Simulation summary

formula, system, method, remark, "log10 of the equilibrium fractional coverage by the intact molecule at 250 °C, ignoring reactions"
low-cristobalite SiO2(101) carrying 4.9 surface-bound Cl per nm², "tetrakis(ethylmethylamido)hafnium adsorbed, cell footprint 1.63 nm², gas pressure set to 10 Pa", transition-state theory on ωB97M-V//r2SCAN+rVV10, not checked against measurements, -8.5